1. CoNi3Al4 (Im-3m): GGA-PBEsol formation enthalpy -0.7 eV/atom
2. TiHfCAs (P4/mmm): GGA-PBE formation enthalpy -0.4 eV/atom
3. NbCoSn (F-43m): DFT-LDA formation enthalpy -0.4 eV/atom
4. B2 YAu: GGA-PBE formation enthalpy -0.9 eV/atom